First-principles data

Crystal, Case, Theory, Remark, Switching barrier [meV per 10-atom cell]
"CuInP2S6 (monolayer, structure type CuInP2S6)", "εxx = εyy = -2%, uniform P → −P switching in a fixed cell", HSE06 on r²SCAN+rVV10 geometries, not checked against measurements; not at this method's own saddle, 165.56